First-principles data

[r2SCAN ΔSCF] amorphous indium gallium zinc oxide with an atomic ratio of In:Ga:Zn = 2:3:1, O atom (neighbours Ga at 1.84 Å (which has 4 O), Ga at 1.86 Å (4 O), In at 2.14 Å (5 O); 2.4 Å from the defect) at interstitial H (charge -1; as H on metal; nearest metals Ga at 1.9 Å, In at 1.9 Å, Ga at 3.0 Å, Ga at 3.2 Å and Ga at 3.3 Å) (remark: not checked against measurements; a learned potential made the glass; usually not the lowest form at this charge; without the cell's charged background, about 0.2 eV higher per unit of positive charge): O 1s core-level shift (CLS) from the mean O binding energy in the pristine film = -0.32 eV
[r2SCAN ΔSCF on r2SCAN+rVV10 geometries] Ge(100)-(2×1), with one H on each dimer atom, O atom (in Cl2MoO2; bonded to Mo, and to Ge of the surface) of reacted MoO2Cl2 (inserted into a surface Ge-Ge bond), coverage 0.78 per nm² (remark: not checked against measurements; other products may be lower; less sure, as electrons probably drifted into a level that the hole pulls down): O 1s binding energy shift relative to O bonded to Mo in gas-phase MoO2Cl2 = -2.66 eV, core-hole screening part of the O 1s CLS relative to O bonded to Mo in an isolated MoO2Cl2 molecule = -2.13 eV
[HISS] gallium monophosphide (GaP), cobalt at the gallium position, total spin moment of 2 μB in the 0 charge state and 3 μB in the -1 charge state (remark: depends on the cell's size): ΔQ (0/-1) = 0.85 amu^½ Å, maximum atomic displacement between charge states 0 and -1 = 0.04 angstrom
[HISS] As on Ga's site with added H near the interface of Al2O3 on As-terminated In0.5Ga0.5As(001), 2.3 Å into the In0.5Ga0.5As from interface 1, the upper As-terminated (001) face of In0.5Ga0.5As against Al2O3 (remark: one site in one model; a metastable level in HSE06; the same calculation in HSE06 missed its lab check): E_t − E_v (0/-1), In0.5Ga0.5As = 0.70 eV
[TASK] interstitial O near the amorphous Al2O3/β-Ga2O3(-201) interface, 3.3 Å deep in a-Al2O3 from interface 1, 3 Al bonded in charge state +2, 3 Al + 1 Ga bonded in charge state -2 (remark: one site in one model; shallow levels aren't counted; probably a metastable form; the defect moves or rebonds away from this site; its depth differs with its charge): thermodynamically stable charge state with Fermi level at the valence band edge of β-Ga2O3 = 1 e, lowest-formation-energy charge state, E_F at CBM of β-Ga2O3 = -2 e
[PBEsol (partly with r2SCAN force constants) + T-matrix and Boltzmann transport] aluminium nitride (AlN), zirconium at the aluminum position, charge state -1, 2 unpaired electrons, free-carrier scattering neglected, defect concentration 1 × 10²⁰ cm⁻³, T = 300 K, RTA (remark: the same calculation in r2SCAN missed its lab check on dopants that give free carriers; the defect's scattering is probably a little low; leaves out scattering by the defect's spin or reorientation; from a small supercell, whose images affect the defect strongly): phonon frequency f_50 at 50% of the accumulated κ_ph = 3.2 THz, mean free path below which phonons carry 50% of the heat = 98 nm
[r2SCAN+rVV10] GaAs(110) with OH singly bound to each top Ga and H singly bound to each top As, etch step *Ga + *OH + HCl(g) + H2O(g) → *Ga-Cl + H2O(g) + H2O(g) (HCl turning OH into H2O, with H2O as the proton's relay), cell area 1.35 nm² (remark: not checked against measurements; a better way to the gas may need less; a higher saddle may lie on the way; a lower path may exist; the saddle covers only a later part of the step; the saddle may be that of another motion; the surface is metastable, as it has a lower form): effective activation energy E_a,eff (largest uphill climb from any state to a later one, desorption included) = 1.41 eV
[r²SCAN] a-In-Zn-O (cation ratio In:Zn = 1:5), O atom (bonded to 1 In and 3 Zn at 1.89 to 2.23 Å), pristine structure from quench run 6 (remark: such values missed their lab check; a learned potential made the glass): ¹⁷O quadrupolar coupling constant C_Q = 5.01 MHz, electric field gradient asymmetry parameter = 0.28
[PBEsol] La-Mo co-doped m-HfO2 (P21/c), 12.5 cat% La and 6.25 cat% Mo, no applied stress, one SQS realization with cell contents Hf26La4Mo2O64 (remark: not checked against measurements; the monoclinic phase is strongly distorted): average high-frequency dielectric constant ε_∞ = 5.16
[r2SCAN+rVV10] amorphous La2Si2O7, reaction La-O + NH3 → La-NH2 + H-O of one molecule with one La-O bond, at one 2.64 Å bond picked as typical, with the attacked La bonded to 8 O, and the leaving O to 1 Si and 3 La at angles of 94°, 98° and 113° to the bond, before the molecule comes (remark: a learned potential made the glass): Bader charge on the attacked La atom = 2.22 e, net Bader charge on the departing O = -1.56 e
[r²SCAN] amorphous In-Zn oxide (In:Zn = 2:1), O atom (bonded to 2 In and 2 Zn at 1.98 to 2.21 Å), defect-free, quenched sample 5 (remark: such values missed their lab check; a learned potential made the glass): ¹⁷O quadrupolar coupling constant C_Q = 1.97 MHz, electric field gradient asymmetry parameter = 0.78
[r²SCAN] a-Ga-Zn-O (cation ratio Ga:Zn = 1:1), O atom (bonded to 2 Ga and 1 Zn; 3.73 Å from the defect) at an O vacancy (charge 0; the missing O was bonded to 2 Ga and 1 Zn; nearest metals Ga at 1.5 Å, Ga at 1.7 Å, Zn at 2.5 Å, Ga at 3.5 Å and Ga at 3.8 Å) (remark: such values missed their lab check; a learned potential made the glass): ¹⁷O quadrupolar coupling constant C_Q = 6.52 MHz, electric field gradient asymmetry parameter = 0.37
[HISS] In vacancy decorated with 3 H atoms near the amorphous HfO2/amorphous In2O3 interface, 3.0 Å from interface 1 on the amorphous In2O3 side (remark: one site in one model; includes a wider rearrangement of the stack; a broken-symmetry spin state; not checked against measurements): total energy gain from adding 3 free H atoms, charge state +2 throughout = 13.71 eV
[HSE06] H_i close to the Ge(111)–GeO2 boundary, 2.9 Å on the Ge side of interface 1, coordinated by 1 Ge at charge +1 and by 1 Ge at charge -1 (remark: one site in one model): total spin magnetic moment (q = -1) = 0.00 μB, nearest-neighbor distance of the H atom, to Ge, charge state -1 = 1.566 angstrom, q_IAO(H), charge state -1 = -0.08 e
[TASK on r2SCAN geometries] bulk GaSb (F-43m) in which 3.12% of the gallium sites are occupied by aluminum (impurity density 5.5×10²⁰ cm⁻³), ordered neutral dopants, r2SCAN+rVV10 lattice parameters of the pristine host, spin-orbit coupling neglected (remark: the same calculation in HSE06 missed its lab check): computed dopant-induced band-gap change ΔE_g between host-derived band edges = 0.059 eV
[RPBE//r2SCAN+rVV10] LaF3(0001), reaction La(NH2)2* + F* → La vacancy + LaF(NH2)2(g) at a top La atom (originally bonded to 9 F), 1.33 nm² cell (remark: not checked against measurements; a state may be metastable): E_des of the etch product = 2.77 eV
[PBEsol] InP(110) (bare), band of the symmetric Hf-Cl stretch of Cl bonded to Hf and In (mixed with the Hf-P stretch of P bonded to Hf and three In; one mode per cell) at the reacting site after the step HfCl4 → HfCl3* + Cl*, simulation cell of 1.5 nm² (remark: the product may have lower forms): wave number (harmonic) = 342 cm^-1
[G0W0@ωB97X-D3(BJ)//ωB97X-D3(BJ)] gaseous BMe3(OMe2), name: (dimethyl ether)trimethylboron (remark: not checked against measurements): electron binding energy of occupied level 14, numbered downward from the highest with degenerate levels taken together = 21.3 eV, electron binding energy of occupied level 15, numbered downward from the highest with degenerate levels taken together = 22.1 eV, electron binding energy of occupied level 16, numbered downward from the highest with degenerate levels taken together = 22.6 eV, electron binding energy of occupied level 17, numbered downward from the highest with degenerate levels taken together = 24.3 eV, electron binding energy of occupied level 18, numbered downward from the highest with degenerate levels taken together = 33.0 eV
[r2SCAN+rVV10] non-polar orthorhombic HfO2 (space group Pbcn) doped with 6.25 cat.% Pr and charge-balanced by oxygen vacancies on 1.56% of oxygen sites, no applied stress, one SQS realization with cell contents Hf30Pr2O63: ECN(Pr) = 6.0, average bond length of Pr = 2.353 angstrom, ECN(Hf) = 5.7, average bond length of Hf = 2.079 angstrom, ECN(O) = 2.8, average bond length of O = 2.085 angstrom
[optB88-vdW//rev-vdW-DF2] cleavage of iodine from surface-bound SiI2CH3, with SiICH3 and I both staying adsorbed, on Mo5Si3(110) terminated by silicon (remark: not checked against measurements): energy change of the surface reaction, each species adsorbed on its own = -1.14 eV
[optB86b-vdW on r2SCAN geometries] orthorhombic nickel monosilicide (NiSi) [Pnma, no. 62], V impurity, chemical potentials bounded by the elemental phases or spontaneous vacancy formation, competing compounds not considered (remark: not checked against measurements): Ni-rich equilibrium activation enthalpy of interstitial diffusion, with its most stable site as the zero of energy = 3.49 eV, Si-rich equilibrium activation enthalpy of interstitial diffusion, with its most stable site as the zero of energy = 4.04 eV
[HSE06//r2SCAN+rVV10] single Sn adatom on monolayer WS2 (remark: the same calculation in r2SCAN+rVV10 missed its lab check on barriers): E_a for hopping along the fast-diffusion direction = 0.359 eV
[r2SCAN+rVV10//rev-vdW-DF2] RuCl2(CO)3(a) → RuCl(CO)3(a) + Cl(a) on the Ru(0001) surface with a preadsorbed aluminum density of 13.8 atoms/nm², A = 1.02 nm² (remark: the same calculation in rev-vdW-DF2 missed its lab check on clean surfaces' barriers): transition-state level on the energy profile, with the gas-phase reactant as zero = -3.78 eV, change in apparent activation energy relative to the clean surface, both measured from the gas phase = 1.57 eV
[r2SCAN ΔSCF] h-boron nitride, pair made of silicon at the boron position and a hydrogen interstitial defect, at the measured lattice, charge 0, atom: N with 2 B at 1.43 Å and 1 Si at 1.68 Å, 1.7 Å from the defect (remark: such values missed their lab check): N 1s XPS chemical shift relative to the defect-free host = -0.36 eV, initial-state component of the nitrogen 1s XPS chemical shift, referenced to the defect-free host = -0.39 eV, final-state term of the N 1s CLS (referenced to the defect-free bulk) = 0.03 eV